hexagonal Fe2P by PBE -> ρ 7.11 g/cc, energy relative to competing phases 10 meV/atom, cohesive energy of the solid 4.90 eV atom⁻¹, density of states at the Fermi level 0.95 per eV per atom [lab value: density 6.85 g/cm³]
Ca2Hg3In3 (Im-3m, #229) by r²SCAN -> ΔHf -0.40 eV atom⁻¹